DFT results

HSE06 ΔSCF on r2SCAN+rVV10 geometries gives a C atom (in C2H5; bonded to 3 H and C) of reacted GaEt3 (split into C4H10ClGa (with Cl from the slab, on Cl) and C2H5 (on Ge)) on Si0.5Ge0.5(100)-2×1 with 1 ML of Cl (one on every dimer atom) (0.82 nm⁻² coverage) (remark: its lab check passed, but had no case like this; one random arrangement of the alloy; other products may be lower) a core-level C 1s binding energy (from the vacuum level of the adsorbate-free surface, calibrated to one measured line) of 289.79 eV.
PBEsol ΔSCF on r2SCAN+rVV10 geometries predicts that a C atom (bonded to H and 2 C, and to Pd of the surface; one of 5 alike) of intact adsorbed aniline on pristine Pd(111) (0.95 nm⁻² coverage) (remark: its lab check passed, but had no case like this) has a core-level C 1s binding energy (from the Fermi level, calibrated to one measured line) of 284.37 eV.
PBEsol ΔSCF on r2SCAN+rVV10 geometries gives a C atom (in a molecule with no bond to the surface; bonded to 3 H and C) of intact adsorbed HexSH on (0001)-oriented α-Al2O3 with its surface hydroxylated to 15.3 bridging OH per nm² (0.73 nm⁻² coverage) (remark: its lab check passed, but had no case like this) a core-level C 1s binding energy (from the vacuum level of the adsorbate-free surface, calibrated to one measured line) of 289.46 eV.
RPBE ΔSCF on r2SCAN+rVV10 geometries gives a C atom (bonded to O and Ni) of intact adsorbed Ni(CO)4 on pristine Cu(111) (1.14 nm⁻² coverage) (remark: its lab check passed, but had no case like this) a core-level C 1s binding energy (from the Fermi level, calibrated to one measured line) of 286.43 eV.
PBEsol ΔSCF on r2SCAN+rVV10 geometries predicts that a C atom (bonded to 3 H and O; one of 3 alike) of intact adsorbed Si(nPr)(OMe)3 on clean TiN(100) (0.56 nm⁻² coverage) (remark: its lab check passed, but had no case like this; the hole is probably overscreened in this small cell) has a core-level C 1s binding energy (from the Fermi level, calibrated to one measured line) of 287.34 eV.
PBEsol ΔSCF on r2SCAN+rVV10 geometries gives a C atom (in C12H29O4Zr; bonded to H, O and 2 C; C-O 1.46 Å, C-C 1.51 Å) of reacted Zr(OiPr)4 (turned into C12H29O4Zr (with H from the slab, on O)) on α-cristobalite SiO2(101) with 4.9 single silanols per nm² (coverage 0.61 per nm²) (remark: its lab check passed, but had no case like this; other products may be lower) a core-level C 1s binding energy (from the vacuum level of the adsorbate-free surface, calibrated to one measured line) of 291.96 eV.
r2SCAN ΔSCF on r2SCAN+rVV10 geometries gives a C atom (bonded to 3 H and C) of intact adsorbed EtI on pristine Co(0001) (1.19 nm⁻² coverage) (remark: its lab check passed, but had no case like this; at best metastable, as a reacted form is lower; the hole is probably overscreened in this small cell) a core-level C 1s binding energy (from the Fermi level, calibrated to one measured line) of 285.06 eV.
HSE06 ΔSCF on r2SCAN+rVV10 geometries gives a C atom (bonded to 3 H and Si; C-Si 1.87 Å) of intact adsorbed SiMe3(NMe2) on bare Si(111), with adatoms and rest atoms (2×2) (coverage 0.65 per nm²) (remark: its lab check passed, but had no case like this; the real surface's full reconstruction is left out) a core-level C 1s binding energy (from the vacuum level of the adsorbate-free surface, calibrated to one measured line) of 290.58 eV.
r2SCAN ΔSCF on r2SCAN+rVV10 geometries predicts that a C atom (bonded to 2 H, C and S) of intact adsorbed EtSH on HfO2 (amorphous, 6.7 surface F per nm²) (0.84 nm⁻² coverage) (remark: its lab check passed, but had no case like this; one small patch, and a learned potential made the glass; the surface is metastable, as it has a lower form) has a core-level C 1s binding energy (from the vacuum level of the adsorbate-free surface, calibrated to one measured line) of 291.48 eV.
HSE06 ΔSCF on r2SCAN+rVV10 geometries predicts that a C atom (bonded to 2 H, N and C) of intact adsorbed BuNH2 on OH-terminated anatase TiO2(001) (4.7 terminal OH nm⁻²) (0.78 nm⁻² coverage) (remark: the real surface's full reconstruction is left out; at best metastable, as a reacted form is lower) has a core-level C 1s binding energy (from the vacuum level of the adsorbate-free surface, calibrated to one measured line) of 291.50 eV.
RPBE ΔSCF on r2SCAN+rVV10 geometries gives a C atom (bonded to 3 H and N) of intact adsorbed MeNH2 on (0001) face of ruthenium with 25% of its hcp hollows filled by oxygen in a 2×2 superstructure (0.99 nm⁻² coverage) (remark: its lab check passed, but had no case like this) a core-level C 1s binding energy (from the Fermi level, calibrated to one measured line) of 285.69 eV.
PBEsol ΔSCF on r2SCAN+rVV10 geometries predicts that a C atom (bonded to 3 H and C; one of 3 alike) of intact adsorbed (3-aminopropyl)triethoxysilane on bare Mo(110) (coverage 0.65 per nm²) (remark: its lab check passed, but had no case like this; the hole is probably overscreened in this small cell) has a core-level C 1s binding energy (from the Fermi level, calibrated to one measured line) of 285.59 eV.
HSE06 ΔSCF on r2SCAN+rVV10 geometries gives a C atom (bonded to 2 H and C, and to Ga of the surface) of intact adsorbed C2H4 on clean GaN(10-10) (1.01 nm⁻² coverage) (remark: its lab check passed, but had no case like this) a core-level C 1s binding energy (from the vacuum level of the adsorbate-free surface, calibrated to one measured line) of 288.45 eV.
r2SCAN ΔSCF on r2SCAN+rVV10 geometries gives a C atom (bonded to 3 H and C; 2.3 Å above the adsorbate-free surface's top heavy atom) of intact adsorbed AlEt3 on bare monoclinic ZrO2(-111) (coverage 0.75 per nm²) (remark: its lab check passed, but had no case like this) a core-level C 1s binding energy (from the vacuum level of the adsorbate-free surface, calibrated to one measured line) of 289.20 eV.
PBEsol ΔSCF on r2SCAN+rVV10 geometries gives a C atom (in C2H5; bonded to 3 H and C) of reacted ZnEt2 (split into C2H5Zn (on N) and C2H5 (on Si)) on clean (10-10) surface of β-Si3N4 (0.76 nm⁻² coverage) (remark: its lab check passed, but had no case like this; other products may be lower) a core-level C 1s binding energy (from the vacuum level of the adsorbate-free surface, calibrated to one measured line) of 290.43 eV.
PBEsol ΔSCF on r2SCAN+rVV10 geometries predicts that a C atom (in C12H10Co2O6; bonded to O and Co; one of 3 alike) of reacted dicobalt hexacarbonyl tert-butylacetylene (rearranged) on clean AlN(10-10) (0.59 nm⁻² coverage) (remark: its lab check passed, but had no case like this; other products may be lower; less sure, as electrons probably drifted into a level that the hole pulls down) has a core-level C 1s binding energy (from the vacuum level of the adsorbate-free surface, calibrated to one measured line) of 292.22 eV.
HSE06 ΔSCF on r2SCAN+rVV10 geometries gives a C atom (in C5H5MgO3; bonded to H and 2 C; C-C 1.36 to 1.46 Å) of the adsorbed product of the step O-Mg(C5H5)* + O3 → O-Mg(C5H5O3)* (earlier: MgCp2 binds at O-H and loses Cp as CpH) on hydroxylated MgO(111) surface with 13.1 bridging OH groups per nm² (1.09 nm⁻² coverage) (remark: its lab check passed, but had no case like this; the product may have lower forms) a core-level C 1s binding energy (from the vacuum level of the adsorbate-free surface, calibrated to one measured line) of 287.92 eV.
RPBE ΔSCF on r2SCAN+rVV10 geometries gives a C atom (bonded to O and Ru, and to 3 W of the surface; one of 2 alike) of intact adsorbed tricarbonyl(1,3-cyclohexadiene)ruthenium on bare W(110) (coverage 0.88 per nm²) (remark: its lab check passed, but had no case like this; partly dissociated, with a bond stretched by over 18%) a core-level C 1s binding energy (from the Fermi level, calibrated to one measured line) of 284.71 eV.
r2SCAN ΔSCF on r2SCAN+rVV10 geometries predicts that a C atom (bonded to O and 2 C, and to O of the surface) of intact adsorbed hexafluoroacetylacetone (enol) on hydroxylated hexagonal La2O3(0001) (10.0 OH/nm²) (0.83 nm⁻² coverage) (remark: its lab check passed, but had no case like this; one of several forms of this termination; the surface is metastable, as it has a lower form; a bond of the surface opens; a little less sure, as it converged slowly) has a core-level C 1s binding energy (from the vacuum level of the adsorbate-free surface, calibrated to one measured line) of 292.02 eV.
r2SCAN ΔSCF on r2SCAN+rVV10 geometries predicts that a C atom (in C8H24N4Ta; bonded to 3 H and N; one of 8 alike) of the adsorbed product of the step O-H* + Ta(NMe2)5 → O-Ta(NMe2)4* + HNMe2 on hydroxylated w-ZnO(0001) with a bridging OH coverage of 5.6 nm⁻² (0.92 nm⁻² coverage) (remark: its lab check passed, but had no case like this; the slab has an unscreened polarization field; the slab's own field lowers the top's lines by roughly 0.2 eV against the substrate's; the product may have lower forms) has a core-level C 1s binding energy (from the vacuum level of the adsorbate-free surface, calibrated to one measured line) of 288.29 eV.